Computed values

| formula | case | functional | remark | barrier height for sliding out of AbC AcB stacking [meV per unit cell] | area-normalized sliding barrier from AbC AcB stacking [meV/Å^2] | barrier height for sliding out of AbC BaC stacking [meV per unit cell] |
|---|---|---|---|---|---|---|
| antiparallel bilayer of CdI2-type ZnBr2 on HfSe2 sliding from AbC AcB to AbC BaC stacking | site letters run upward, cations lowercase and anions uppercase, layers constrained to equal in-plane lattice constants | r2SCAN+rVV10 | not checked against measurements; rough, as the fitted sliding curve is poor | 16.22 | 1.340 | 8.34 |